1. (100)-oriented Ir8Mo surface (I4/mmm), 12.2 Å film: r2SCAN average nearest-neighbor distance 2.630 Å, distance between the top and bottom atomic planes of the slab 10.68 Å, minimum nearest-neighbour distance 2.581 Å
2. HP3-silicon disulfide, Fe_Si center, 25% Fe: PBEsol (remark: doubtful: the moment doesn't fit the electron count, so bands are partly filled on this k-mesh) net spin magnetic moment per cell 3.6 Bohr magnetons, maximum spin magnetic moment on a single atom 2.551 Bohr magnetons
3. Au2RhY (I4/mmm), Rh_i^{0} center, 36-atom cell: r2SCAN mean density of states in a window of roughly ±0.4 eV centred on EF 0.406 states/eV per atom
4. barium tellurate (BaTeO4) (P21/c), (001)-oriented surface, 13.5 Å film: HSE06 ionization potential 6.4 eV
5. (100)-oriented InY4Se3 surface (I4/mmm), 14.5 Å film: BEEF-vdW (remark: doubtful: it includes the strain energy of another functional's geometry) surface energy 0.6 J m⁻²
6. WPt2Ni (I4/mmm): HSE06 mean density of states in a window of roughly ±0.2 eV centred on EF 0.458 states/eV per atom, avg. Fermi velocity vF 4.638 10⁵ m/s
7. Al2Cu2Ni, (0001) film, about 10 Å thick (on the ordered crystal's own axes): HSE06 mean density of states in a window of roughly ±0.2 eV centred on EF 0.388 states/eV per atom
8. Cs2KCrBr6 (Fm-3m): SevenNet-0 (machine-learned potential) volume 38 Å³ per atom
9. strontium stannate (SrSnO3) (R-3c), Ag_Sr center, 25% Ag: PBEsol+D3(BJ) (remark: doubtful: the cells may differ in a second way, such as a distortion that only some of them made, so their differences needn't come from the stated change) maximum spin magnetic moment on a single atom 0.334 Bohr magnetons
10. Zn5NbZr4 (P4/mmm): r2SCAN enthalpy of formation -0.2 eV atom⁻¹
11. (110)-oriented Ga4CuCo5 surface (P4/mmm), 4.0 Å film: HSE12s (remark: doubtful) E_vac − EF 4.2 eV
12. NbAuAl (P63/mmc): MACE-MPA-0 (machine-learned potential) lowest zone-center optical phonon frequency (negative if imaginary) 82.21 cm⁻¹
13. HfSSe, sheet: LDA ionization potential 6.0 eV
14. MnNi3 (P63/mmc), (0001) surface, 8.1 Å film: PBEsol+DMFT maximum dynamically screened moment of a d shell in the paramagnetic state 3.789 Bohr magnetons, max. d-shell μ_inst 3.891 Bohr magnetons
15. (001)-oriented NiSbTe surface (P213), 6.3 Å film: PBEsol E_vac − EF 4.6 eV
16. GaCuPt2Sr (I-4m2), Cd_Cu center, 1 in 5: r2SCAN mean density of states in a window of roughly ±0.4 eV centred on EF 0.402 states/eV per atom
17. ZnNi8Ir2 (C2/m), Pt_Ir center, 1 in 6: HSE06 energy of substitution -0.2 eV
18. ZnY2O4 (C2/m), Ga_Zn center, 1 in 4: r2SCAN net spin magnetic moment per cell 1 Bohr magnetons, maximum spin magnetic moment on a single atom 0.076 Bohr magnetons
19. MgCd3Zn2S6, (10-10) film, about 12 Å thick ({11-20} on the underlying hexagonal axes), with O for the outermost S: HSEsol theoretical smallest valence-to-conduction band gap at the same k-point 2.932 eV
20. (10-11)-oriented BiCaBaBr surface (R-3m), 4.5 Å film: HSE06 surface energy 0.4 J m⁻²
21. Ca2Ru3O8 (P1): SCAN maximum spin magnetic moment on a single atom 1.513 Bohr magnetons
22. CuNi3Mn2 (P4/mmm): r2SCAN magnetization M 1.6 μB/atom
23. Ba3MoO6 (P21/c), Rb substituting for Ba (6-fold site), 1 in 12: DD-RSH-CAM theoretical largest spacing between adjacent energy levels near the Fermi level 1.592 eV, theoretical HOMO-LUMO energy gap ΔEHL 1.310 eV, net spin magnetic moment per cell 1 Bohr magnetons, maximum spin magnetic moment on a single atom 0.476 Bohr magnetons
24. Zr2Hf3SSe9 (P3m1), V_Se^{0} center (site 7 of 9), 45-atom cell: rVV10 (remark: doubtful) net spin magnetic moment per cell 0.142 Bohr magnetons, maximum spin magnetic moment on a single atom 0.020 Bohr magnetons
25. MgTe (R-3m), Bi substituting for Mg, 1 in 14: r²SCAN+D3(BJ) energy of substitution 2.8 eV
26. Mg4Ag5Zn (P4/mmm), (110) surface, 6.9 Å film: vdW-DF-cx mean density of states in a window of roughly ±0.2 eV centred on EF 0.342 states/eV per atom
27. (010)-oriented CoFeSi surface (Pnma), 7.4 Å film: LDA magnetization M 0.9 μB/atom
28. (10-10)-oriented Bi2PdY6 surface (P-62m), 14.5 Å film: PBEsol mean density of states in a window of roughly ±0.2 eV centred on EF 1.357 states/eV per atom
29. ditantalum silicide (Ta2Si) (I4/mcm), Pt_Si center, 1 in 8: r²SCAN+SOC mean density of states in a window of roughly ±0.4 eV centred on EF 0.511 states/eV per atom
30. Ga2Al4As3Sb3 (Pm), neutral As vacancy (site 2 of 3), 24-atom cell, from the pure elements: r²SCAN+D3(BJ)-ATM defect formation enthalpy ΔHf 3.9 eV
31. MnTiF6 (R-3), neutral Ti interstitial, 32-atom cell, from the pure elements: r2SCAN defect formation enthalpy ΔHf -0.4 eV
32. (010)-oriented Pd2Nb surface (Immm), 11.7 Å film: HSE06 E_vac − EF 4.2 eV